First-principles data

formula, system, theory, remark, mean effective coordination number of Si, mean bond length of Si [Å], mean Bader charge of Si [e], mean change in the bond vectors far from the dopants [Å]
a free-standing (001) film of 6 cation layers cut from monoclinic (P21/c) ZrO2, "2×1 cell, bare, doped with 1 Si for Zr per 54 Å² cell, dopants in the middle layers", r²SCAN+rVV10, not checked against measurements; the doped film is only metastable, 4.0, 1.665, 3.20, 0.15
unsupported 6-cation-layer Hf0.5Zr0.5O2 (111) slab cleaved from the monoclinic P21/c phase, "Hf and Zr in alternate planes, bare, doped with 1 Si for Hf per 49 Å² cell, dopants in the middle layers", r²SCAN+rVV10, not checked against measurements, 4.0, 1.665, 3.19, 0.06